First-principles data

rhenium at the (11-21)[1-100] symmetric tilt grain boundary in hcp ruthenium, substituting for Ru 3.2 Å from the boundary plane, one solute atom per 0.84 nm² by DFT-r2SCAN (remark: this method missed its lab check) → E_seg relative to a substitutional site in bulk Ru (negative if bound) -0.03 eV